Computed values

DD-PBE0 run on V_O-2H complex in a-InZnO with In:Zn = 1:3, 7 sampled sites that can trap electrons, Fermi level at the conduction band minimum (remark: a learned potential made the glass; not checked against measurements) finished: share of sites whose stable charge is +2 = 100 %